NiScO3 [R3] by GGA-PBEsol (remark: doubtful: the cells may be in different spin or electronic states, so their differences needn't come from the stated change) → magnetic moment per atom 0.06 μB per atom
Cd3SeTe2 [P3m1], -2.4% [0001] uniaxial strain by DFT-LDA → mean lateral strain ε_lat 0.759 %
Ga5AlN6 [R3], +0.5% uniaxial strain along [0001] by PBEsol+D3(BJ) → conduction-band effective mass 0.19 m_e
β-Sb2Te3 by PBE+D3(BJ)-ATM → calculated VBM–CBM gap 0.00 eV; vs expt.: Sb2Te3 (R-3m): band gap = 0.3 eV (300 K)
AlYSe3 [Pm-3m], pressurized to 2.5 GPa by GGA-PBE → atomic volume 22.7 Å^3/atom
SnIn3 [C2/m] by GGA-PBEsol → unit-cell edge length a 5.800 Å, cell length b 3.281 Å, length of lattice vector c 10.99 Å, D_calc 7.426 g/cm³, mean distance to the closest neighbouring atom 3.252 Å, angle between the a and c axes of the conventional cell 97.92 °
Ga4As3P [Pmm2] by GGA-PBEsol (remark: without LO-TO splitting) → top zone-centre optical mode 348 cm^-1
GaY3Li4Se8 [R3m] by GGA-PBE → atomic volume 28.4 Å^3/atom